First-principles data

monoclinic MnCoP₆ (space group #12) by DFT-r2SCAN => plasma frequency ωp 2.06 eV, Fermi velocity vF (rms) 2.83 ×10⁵ m/s, resistivity–mean free path product (ρλ) 37.4 ×10⁻¹⁶ Ω m², ħω_p,min 1.88 eV, largest intraband plasma frequency 2.20 eV, ρ × λ (best axis) 31.3 ×10⁻¹⁶ Ω m²
monoclinic Au₅ZnAl₂ (space group #15) by DFT-r2SCAN => calculated VBM–CBM gap 0.00 eV
trigonal ZrTaAlC (space group #164) by DFT-r2SCAN => mean Bader charge on zirconium atoms 1.52 e, mean Bader charge on tantalum atoms 1.04 e, mean Bader charge on aluminum atoms -0.48 e, mean Bader charge on carbon atoms -2.08 e
tetragonal NpPd₂Ge₂ (space group #139) by DFT-r2SCAN => calculated VBM–CBM gap 0.00 eV